Computed values

hydroxylated m-HfO2(001) with 7.6 bridging OH/nm², band of the Hf-O stretch of OH bonded to two Hf (mixed with the antisymmetric Hf-O stretch of O bonded to three Hf; bend of OH bonded to two Hf; one mode per cell) at the reacting site before the step O-H* + (O)2HfCl2* → (O)3HfCl* + HCl (earlier: HfCl4 binds at O-H and loses Cl as HCl, then the grafted group loses Cl as HCl to another O-H; one surface proton had also moved), lateral cell size 1.1 nm² by r²SCAN+rVV10 (remark: not checked against measurements; less sure, as it couples to atoms that were held) → infrared band strength per cell for out-of-plane polarisation 12 km/mol
AlN (aluminium nitride), Ir_{Al} center, N↑ − N↓ equivalent to 1 μB at q = -3 and 0 μB at q = -4 by HSE06 + one-dimensional multiphonon theory (remark: an unsure charge correction; the repulsion is overstated; such values missed their lab check badly, and real capture can be far faster) → electron trapping cross-section at 300 K, direct multiphonon mechanism, trap charge -3 before capture 7.2e-24 cm², electron trapping cross-section at 450 K, direct multiphonon mechanism, trap charge -3 before capture 3.3e-22 cm², electron capture coefficient Cn at 300 K by direct multiphonon capture, initial charge state -3 1.5e-16 cm³/s, thermal activation energy of σn near 300 K, electron capture at q = -3 0.28 eV
a-InGaZnO (In:Ga:Zn = 1:2:1), O atom (bonded to 1 In and 2 Ga; 1.59 Å from the defect) at interstitial H (charge +1; as a hydroxyl; nearest metals Zn at 2.3 Å, In at 2.4 Å, Ga at 2.6 Å, In at 2.6 Å and Ga at 2.8 Å) by DFT (r2SCAN) (remark: such values missed their lab check; a learned potential made the glass) → oxygen-17 quadrupolar coupling C_Q 3.80 MHz, quadrupole asymmetry parameter η 0.61
fluorinated α-Al2O3 (0001) surface with an F coverage of 10.2 nm⁻², ligand transfer F* + SiHCl(CH3)2 → H* + SiFCl(CH3)2, which hands H to a top Al atom (originally bonded to 2 O and 2 F), lateral cell area of 1.37 nm² by RPBE//r²SCAN+rVV10 (remark: r2SCAN+rVV10 missed its lab check on barriers; a more strongly bound state lies off this path; the starting site has a lower form) → largest cumulative energy rise from any state to a later one on the reaction and desorption pathway 1.01 eV
hydroxylated bixbyite In2O3(111) surface with a bridging OH density of 3.4 nm⁻², reaction OH* + MeOH → OMe* + H2O (surface group's replacement), 1.78 nm² slab cell by HSE06-D3(BJ)//r²SCAN+rVV10 (remark: not checked against measurements; the barrier may be largely the molecule's release from another site) → activation barrier from the adsorbed state 0.48 eV, ETS − E(separated reactants) -0.66 eV, barrier for the back reaction out of an intermediate 0.31 eV, max(Ej − Ei) over all states i and later states j of the reaction path, including the desorbed state 1.07 eV
beta-gallium sesquioxide, Rh_{Ga} center, charge +2, spin 1, on the Ga site with 6 O at a mean 2.00 Å, about Cs symmetry, nucleus: Ga with 4 O at 1.81 to 1.91 Å, 3.38 Å from the atom with the most spin, mean of 2 alike by PBEsol on HSE06 geometries → nuclear quadrupole coupling constant (NQCC) of gallium-69 29.2 MHz, site spin magnetisation (Voronoi-cell integration) 0.003 electrons
bare Ru(10-10), ordered monolayer of the phosphonic acid C8H19O3P (R-PO(OH)2 → RPO3H* + ½ H2, R = octyl) by optB88-vdW on rev-vdW-DF2 geometries (remark: not checked against measurements; a small difference, which magnifies errors) → incremental reaction energy per added molecule (3.49 → 4.36 nm⁻², negative if exothermic) -3.7 eV
aqueous oxidation of the Si-H bond of SiH2(CH3)-H (a cluster model of hydrogen-rich SiC or SiCO) by peracetic acid, concerted oxidation pathway, an alternative to the lowest one located, 3 additional explicit waters, etchant concentration 1 mol/L by PBE0-D3(BJ)/SMD//B3LYP-D4 (remark: this method missed its lab check) → Gibbs free energy barrier at 25 °C (largest rise from the reactants or any preceding minimum) 128.2 kJ/mol
Q³ α-cristobalite SiO2(101) surface (4.9 SiOH nm⁻²), band of the C-O stretch of CO bonded to Ru (the lower in wavenumber of 2 such; one mode per cell) at the reacting site after the step O-H* + RuCpEt(CO)2 → O-Ru(C5H5)(CO)2* + C2H6, lateral cell size 1.6 nm² by r²SCAN+rVV10 (remark: such values missed their lab check in r2SCAN+rVV10; the product may have lower forms) → ω_harm 2035 cm^-1, ν̃_harm with H replaced by ²H 2035 cm^-1
4H-SiC (P63mc), Ge on Si's site next to Mg on Si's site, on the hexagonal site of Si and the quasi-cubic site of Si, net spin 1 μB at charge -1 and 0 μB at charge -2 by DD-r²SCAN (remark: the pair isn't bound at some charges) → (-/2-) thermodynamic transition level above the valence band edge 1.37 eV, (-/2-) thermodynamic transition level below the conduction band edge 2.13 eV
wet chemical oxidation of the Ga-As bond in GaAs (cluster model Ga(OH)2(H2O)-AsH2) by aqueous H2O2, 1 M etchant, +3 explicit H2O, multi-step oxidation by ωB97M-V/C-PCM//B3LYP-D4 (remark: this method missed its lab check; includes the metal's uptake of water; the metal may hold too few waters) → Gibbs energy of the first transition state relative to the separated reactants (Ga-O forms, Ga-O breaks and 3 H transfers, 25 °C) 35.7 kJ/mol, intermediate free energy referenced to the free reactants (bond not yet broken, entering group other than water bonded to the metal, 25 °C) -4.5 kJ/mol
single Cl atom adsorbed on monolayer 1T-PtSe2 by r²SCAN+rVV10 (remark: may depend on the cell and k-mesh) → shortest interatomic distance to Se at the top of the lowest hopping barrier 2.80 angstrom, adatom height at the transition state of the easiest hop, relative to the clean surface's outermost atom 2.00 angstrom, Bader partial charge at the lowest-barrier hop's transition state -0.45 e, unsigned Hirshfeld spin moment of the adatom in the transition state for the easiest hop 0.24 μ_B
V_OH defect (one H inside an O vacancy) in amorphous SnO2, Fermi level at Ec, μ referenced to ½E[O2] and ½E[H2] by HSE06 (relaxed in HSE06) (remark: a learned potential made the glass; not checked against measurements; some of its traps are shallow in r2SCAN, and may ionise in a larger cell; at some sites another trap is over 1 eV lower) → std. dev. of formation energy over sites, q = -1 0.86 eV
(2×1) dimer reconstruction of silicon (100) bearing one chemisorbed hydrogen atom on each dimer atom, reaction Si-H* + WCl5 → Si-WCl4* + HCl (ligand exchange on a hydrogen-ended surface), periodic cell with a 1.18 nm² cross section by transition-state theory on rev-vdW-DF2//r²SCAN+rVV10 (remark: not checked against measurements) → log10(k/s⁻¹) from the adsorbed state at 300 °C 4.9, log10(k/s⁻¹) from the adsorbed state at 400 °C 6.1
reaction IrCp(CO)2(g) + 9/5 N2H4(g) → Ir(s) + 18/5 HCN(g) + 2 CO(g) + 3/2 H2(g) + 7/5 CH4(g) by ωB97M-V with measured sublimation enthalpies (remark: this method missed its lab check) → reaction enthalpy at 298 K 1.82 eV
beta-trisilicon tetranitride (P6_3/m), O_{i}-Hf_{Si} complex, N↑ − N↓ equivalent to 0 μB at q = 0 and 1 μB at q = -1 by DFT (r2SCAN) (remark: a lower electronic state was found; one charge is never the lowest (negative U); the carrier changes its orbital on the way; one vibration describes it poorly; from an extrapolated curve; such barriers missed their lab check, and real ones can be far lower) → height of the crossing point above the initial-state minimum in the configuration coordinate diagram, electron capture at q = 0 0.07 eV
Co (cobalt metal) (P6_3/mmc), relaxed (0001)[1-100] shear, constant hydrostatic P = 4 GPa, stress and strain measured from the pressurized state by DFT-PBEsol → volumetric strain at a shear strain of 14% 0.9 %
bare Pt(111), ordered monolayer of the phosphonic acid C6H2F5O3P (R-PO(OH)2 → RPO3H* + ½ H2, R = pentafluorophenyl), 4.28 molecules per nm², 2 per cell by rev-vdW-DF2 (remark: not checked against measurements) → energy change per molecule on reaction of the gas with the uncoated surface (negative if energy is released) -1.12 eV, monolayer formation energy per unit area from the uncoated surface and the gas (negative if favourable) -4.8 eV/nm², substrate work function before coating 5.99 eV
γ-InSe (R3m) with Zn on 2% of the In sites (3.4×10²⁰ cm⁻³), bulk layered crystal, periodic array of neutral dopants, site beside 3 Se and 1 In (in its layer's lower half, along z), at the undoped r2SCAN+rVV10 lattice, site symmetry 3m, no spin-orbit coupling by LAK on r²SCAN+rVV10 geometries (remark: the same calculation in HSE06 missed its lab check; another form is close in energy, and other methods may prefer it) → m*_opt along c (rigid-band model of the undoped host at the same hole density) 0.219 mₑ, optical mass m*_opt normal to c (undoped host, rigid bands, same hole concentration) 1.44 mₑ
GaN (wurtzite), Mg content 12.5% and W content 4.17% of cation sites, stress-free, Ga40Mg6W2N48 SQS supercell, one configuration by DFT (LDA) (remark: not checked against measurements) → open-circuit longitudinal sound velocity along the c axis 7.46 km s⁻¹
bare In0.5Ga0.5As(110), C atom (in CH3; bonded to 3 H, and to Ga of the surface) of reacted GaMe3 (split into C2H6Ga (on As) and CH3 (on Ga)), coverage 0.69 per nm² by HSE06 ΔSCF on r²SCAN+rVV10 geometries (remark: its lab check passed, but had no case like this; the alloy is an ordered stand-in; other products may be lower) → BE(C 1s) relative to E_vac of the surface prior to adsorption (single-line experimental calibration) 287.93 eV
a-InGaZnO (In:Ga:Zn = 3:1:2), Zn atom (neighbours O at 1.91, 1.91, 2.09 and 2.21 Å; nearest metal Ga at 3.12 Å; 2.15 Å from the defect) at an O vacancy (charge +2; the missing O was bonded to 2 In and 1 Zn; nearest metals Zn at 2.2 Å, In at 2.3 Å, In at 2.4 Å, Zn at 2.7 Å and In at 3.0 Å) by r²SCAN ΔSCF (remark: not checked against measurements; a learned potential made the glass; includes a lasting rearrangement of the glass; without the cell's charged background, about 0.2 eV higher per unit of positive charge) → ΔBE(Zn 2p) relative to the Zn mean in the defect-free film 0.16 eV
B_1 on Mo(211) by DFT-PBEsol (remark: the same calculation in r2SCAN+rVV10 missed its lab check on barriers) → adatom migration barrier for hopping in the most favorable direction 0.851 eV
amorphous In-Ga oxide (In:Ga = 1:5), O atom (neighbours Ga at 1.82 Å (which has 4 O), Ga at 1.83 Å (4 O), Ga at 2.08 Å (3 O); 3.13 Å from the defect) at an O vacancy holding one H (charge -1; as H on metal; the missing O was bonded to 4 Ga; nearest metals Ga at 1.4 Å, Ga at 1.8 Å, Ga at 2.3 Å, Ga at 2.5 Å and Ga at 3.3 Å) by LAK ΔSCF on r²SCAN geometries (remark: not checked against measurements; a learned potential made the glass; it may ionize in a larger cell; metals trap two of the electrons, and in HSE06 such forms are almost never as stable as charge +1; without the cell's charged background, about 0.2 eV higher per unit of positive charge) → ΔBE(O 1s) relative to the O mean in the defect-free film -0.18 eV